First-principles data

With r²SCAN+U and HSE06, we obtain for CuMgMn3O8 [Cm] (remark: signs depend on the cell's orientation) an e31 of 0.00 C/m2, an e32 of -0.05 C/m2, an e33 of -0.45 C/m2 and an e35 of 0.04 C/m2.

Calculations on conduction-band electrons in Ag2HgSiTeS3 [Cm] with r²SCAN + spin-orbit coupling (remark: The undoped crystal's own electrons and holes change the coefficient by 10 μV/K or more up to 10¹⁸ per cm³ at 600 K and up to 10¹⁹ at 900 K, and the second set's often at heavier doping and lower temperature too. Those values hang on the gap, and on giving electrons and holes the same relaxation time. r2SCAN usually makes a gap too narrow. HSE06 gives these bands a gap of 1.09 eV) yield a max. power factor/τ (T = 300 K) of 4.7 ×10¹⁰ W/(m K² s), a max. power factor/τ (T = 600 K) of 15 ×10¹⁰ W/(m K² s) and a max. power factor/τ (T = 900 K) of 28 ×10¹⁰ W/(m K² s).